Computed values

r2SCAN gives Na2ThF6 (P321) (remark: signs depend on the cell's orientation) a second-harmonic coefficient (d11) of -0.37 pm/V. r2SCAN gives Ba3MgTiWO9 (P63mc) (remark: signs depend on the cell's orientation) a second-harmonic coefficient (d33) of -2.60 pm/V and a second-harmonic coefficient (d31) of 0.64 pm/V. r2SCAN gives wurtz-stannite Li2CdSnS4 (remark: signs depend on the cell's orientation) a second-harmonic coefficient (d33) of -11.7 pm/V, a second-harmonic coefficient (d32) of 5.55 pm/V and a second-harmonic coefficient (d31) of 4.11 pm/V. r2SCAN gives Nb2Co2AlSb (I-42d) (remark: signs depend on the cell's orientation) a second-harmonic coefficient (d14) of -128 pm/V.